DFT results

PBEsol ΔSCF on r2SCAN+rVV10 geometries predicts that a Cl atom (in Cl3Si; bonded to Si; one of 2 alike) of reacted SiCl4 (split into Cl3Si (on Ir) and Cl (on Ir)) on clean (111) surface of iridium (θ = 0.98 nm⁻²) (remark: its lab check passed, but had no case like this; other products may be lower) has a core-level Cl 2p3/2 binding energy (from the Fermi level, calibrated to one measured line) of 198.86 eV. r2SCAN ΔSCF on r2SCAN+rVV10 geometries gives a Cl atom (bonded to Mo, and to 2 Co of the surface) of intact adsorbed MoO2Cl2 on bare Co(0001) (coverage 1.19 per nm²) (remark: its lab check passed, but had no case like this; partly dissociated, with a bond stretched by over 18%; at best metastable, as a reacted form is lower) a core-level Cl 2p3/2 binding energy (from the Fermi level, calibrated to one measured line) of 198.70 eV.